Calculated properties

Task: estimate the SCAN result for CsBiF4 in C2 (remark: doubtful).
Answer: m_h* (harmonic average over directions) 2.432 m0

Q: What does r2SCAN meta-GGA give for Mg3Hg2Se5 in I-4m2?
A: The m_h* (harmonic average over directions) is 0.400 m0, the G_Hill is 15.99 GPa, the modulus of elasticity (Hill average) is 43.36 GPa, the elastic modulus C11 is 77.22 GPa and the elastic modulus C12 is 30.38 GPa.

Q: What does LAK give for LaYAl2O6 in Imm2 (at 6 GPa) (remark: doubtful)?
A: The m_h* (harmonic average over directions) is 1.667 m0.

Q: What does GFN1-xTB (tight binding) give for C4Si in R3m (-1.2% uniaxial strain along [0001])?
A: The m_h* (harmonic average over directions) is 0.955 m0.

Q: What does vdW-DF-cx give for NaSbV4O12 in P-1 (+3% biaxial strain in the (001) plane, other dimensions held) (remark: doubtful)?
A: The m_h* (harmonic average over directions) is 4.697 m0.

Q: What does r2SCAN meta-GGA give for NaAg2InCl6 in R3 (remark: doubtful)?
A: The m_h* (harmonic average over directions) is 2.664 m0.

Task: estimate the r2SCAN meta-GGA result for Y2GaAlN4 in C2/m (-1% uniaxial strain along [010]).
Answer: m_h* (harmonic average over directions) 0.556 m0, elastic strain energy 0.594 meV per atom and axial stress under uniaxial loading (tensile positive) -1.511 GPa

Q: What does HLE16 give for Ba2BiTaO6 in C2/m (+3% biaxial strain in the (010) plane, other dimensions held) (remark: doubtful)?
A: The m_h* (harmonic average over directions) is 0.500 m0.

Task: estimate the TASK result for CsBrCl2 in P63/mmc (remark: doubtful).
Answer: m_h* (harmonic average over directions) 2.858 m0

Q: What does DFT (PBEsol) give for Au2CdSiS2Se2 in C2?
A: The m_h* (harmonic average over directions) is 0.575 m0, the G_Hill is 9.16 GPa, the modulus of elasticity (Hill average) is 25.55 GPa, the polycrystalline Poisson's ratio ν (Hill average) is 0.395 and the v_L (polycrystal) is 2.781 km s⁻¹.

Task: estimate the DFT-LDA result for C6H16O4P2 in P-1 (remark: doubtful).
Answer: m_h* (harmonic average over directions) 1.534 m0

Q: What does rVV10 give for C2H6Cd in P21/c (remark: doubtful)?
A: The m_h* (harmonic average over directions) is 1.744 m0.

Task: estimate the r2SCAN+D3(BJ) result for Sr2CaBr6 in C2/m (remark: doubtful).
Answer: m_h* (harmonic average over directions) 2.041 m0

Task: estimate the PBEsol+D3(BJ) result for C3H6N10O3 in P1.
Answer: m_h* (harmonic average over directions) 1.877 m0

Task: estimate the mBEEF result for GeBr4 in C2/c (at 8 GPa).
Answer: m_h* (harmonic average over directions) 0.699 m0

Task: estimate the r2SCAN meta-GGA result for MgCdSn4O6 in Pm (remark: doubtful: the gap is so narrow that the bands may be inverted).
Answer: m_h* (harmonic average over directions) 1.280 m0